Within r2SCAN+rVV10, (2,4-dimethylpentadienyl)(ethylcyclopentadienyl)ruthenium adsorbed on diamond(100)-(2×1), with one H on each dimer atom (0.99 intact molecules per nm²) is found to have a closest-contact distance between adsorbate H and surface H atoms not bonded to each other of 2.03 Å, a largest Δr(Ru–C) upon adsorption of 0.071 Å and a largest Δd(C-C) on adsorption of -0.012 Å.
Within r2SCAN+rVV10, MeSH adsorbed on TiN(111), with a full layer of NH in the places of the next N (1.08 intact molecules per nm²) (remark: an idealized termination) is found to have a closest-contact distance between adsorbate H and surface H atoms not bonded to each other of 2.04 Å, a largest Δr(S–H) upon adsorption of 0.007 Å, a largest Δr(S–C) upon adsorption of 0.002 Å and a largest Δr(C–H) upon adsorption of 0.002 Å.
Within r2SCAN+rVV10, SiMe3(NHSiMe3) adsorbed on Si(111), with one CH3 on each top Si atom (coverage 0.87 per nm², intact) is found to have a closest-contact distance between adsorbate H and surface H atoms not bonded to each other of 2.41 Å.
Within r2SCAN+rVV10, tBuNH2 adsorbed on Si0.5Ge0.5(100)-(2×1), with one H on each dimer atom (0.82 intact molecules per nm²) (remark: one random arrangement of the alloy) is found to have a closest-contact distance between adsorbate H and surface H atoms not bonded to each other of 2.29 Å.
Within r2SCAN+rVV10, adsorbed C2H6 on β-Si3N4(0001) with surface densities of 6.0 nm⁻² OH and 6.0 nm⁻² NH (0.67 intact molecules per nm²) (remark: the surface is metastable, as it has a lower form) is found to have a closest-contact distance between adsorbate H and surface H atoms not bonded to each other of 2.25 Å, a largest Δr(C–H) upon adsorption of 0.004 Å and a largest Δd(C-C) on adsorption of -0.001 Å.
Within r2SCAN+rVV10, SiMe3(NHSiMe3) adsorbed on α-cristobalite SiO2(101) with 2.4 OSiMe3 and 2.4 OH per nm² (coverage 0.61 per nm², intact) (remark: one of several forms of this termination) is found to have a closest-contact distance between adsorbate H and surface H atoms not bonded to each other of 2.28 Å.